Simulation summary

Within DFT (r2SCAN), CdReO4Br [No. 12] is found to have a distance to the next valence band of 0.29 eV.
Within DFT (r2SCAN), LaGaF6 [No. 166] is found to have a distance to the next valence band of 0.49 eV.
Li3SmDy2Se6 [No. 12] was studied in DFT (r2SCAN), where its distance to the next valence band equals 0.06 eV.
Within DFT (r2SCAN), Ge2As2O7 [No. 2] is found to have a distance to the next valence band of 0.00 eV.
Within r²SCAN+rVV10, ReNClF5 [No. 11] is found to have a distance to the next valence band of 0.00 eV.
Within r²SCAN+rVV10, C15H11BF2N2 [No. 15] is found to have a distance to the next valence band of 0.00 eV.
Within r²SCAN+rVV10, Mg4TeSe2S [No. 115] is found to have a distance to the next valence band of 0.76 eV.
RbInHfF6 [No. 163] was studied in DFT (r2SCAN), where its distance to the next valence band equals 0.92 eV.
KCO2N3 [No. 14] was studied in DFT (r2SCAN), where its distance to the next valence band equals 0.00 eV.
BiInSnO6 [No. 102] was studied in DFT (r2SCAN), where its distance to the next valence band equals 0.24 eV.
LuScO3 [No. 185] was studied in DFT (r2SCAN), where its distance to the next valence band equals 0.03 eV.
Within r²SCAN+rVV10, C22H27Cl2NSn [No. 5] is found to have a distance to the next valence band of 0.00 eV.
Within DFT (r2SCAN), stannite Cu2HgGeS4 [No. 121] is found to have a distance to the next valence band of 0.00 eV.
C9H13N5S2 [P-1] was studied in r²SCAN+rVV10, where its distance to the next valence band equals 0.07 eV.
Within r²SCAN+rVV10, KPbBiCl6 [No. 163] is found to have a distance to the next valence band of 0.08 eV.
Ag2Hg2Te3O12 [P21/c] was studied in DFT (r2SCAN), where its distance to the next valence band equals 0.00 eV.
Within DFT (r2SCAN), Sr3HfTi2O9 [No. 164] is found to have a distance to the next valence band of 0.00 eV.
C4H8N2O4 [No. 61] was studied in r²SCAN+rVV10, where its distance to the next valence band equals 0.00 eV.
Within r²SCAN+rVV10, Ba4AsPI2 [No. 10] is found to have a distance to the next valence band of 0.00 eV.
NaGaS2 [No. 122] was studied in DFT (r2SCAN), where its distance to the next valence band equals 0.42 eV.
Sn3(PO4)2 [No. 14] was studied in DFT (r2SCAN), where its distance to the next valence band equals 0.00 eV.
AgVO2F2 [P21/m] was studied in DFT (r2SCAN), where its distance to the next valence band equals 0.00 eV.
Within DFT (r2SCAN), Cu2ZrSn2S5 [No. 12] is found to have a distance to the next valence band of 0.73 eV.
Within r²SCAN+rVV10, C13H9NO3 [No. 2] is found to have a distance to the next valence band of 0.34 eV.
Within r²SCAN+rVV10, K2NaAlSb2 [No. 72] is found to have a distance to the next valence band of 0.04 eV.
Within r²SCAN+rVV10, Cd2Sn2SbP3 [C2] is found to have a distance to the next valence band of 0.04 eV.
SOCl2 [No. 14] was studied in r²SCAN+rVV10, where its distance to the next valence band equals 0.00 eV.
RbCuH2 [No. 70] was studied in DFT (r2SCAN), where its distance to the next valence band equals 0.03 eV.
Na2Ti3O7 [No. 11] was studied in DFT (r2SCAN), where its distance to the next valence band equals 0.00 eV.
C18H16CdN14O2 [No. 2] was studied in r²SCAN+rVV10, where its distance to the next valence band equals 0.10 eV.
Within DFT (r2SCAN), MgAgAs-type HoAuSn is found to have a distance to the next valence band of 0.00 eV.
RbCaSb [No. 129] was studied in r²SCAN+rVV10, where its distance to the next valence band equals 0.04 eV.